Computed values

At the r2SCAN meta-GGA level, MoSi2-type HfPd2 shows an average net Bader charge per Hf atom of 1.78 e and an average net Bader charge per Pd atom of -0.89 e.